First-principles data

When the (001) surface of Zr3N4 in Cmcm is calculated with DFT (r2SCAN), the ionization energy is 5.5 eV. We ran r2SCAN+rVV10 on the (210) surface of TlInCl2 in Fm-3m and found that its ionization energy is 5.4 eV. We ran r2SCAN+U on the (101) surface of Al3VO6 in C2 and found that its ionization energy is 4.7 eV. When the Nd₂O₂Se (011̄1) surface in #164 is calculated with DFT (r2SCAN) (remark: 4f levels left out), the ionization energy is 4.8 eV.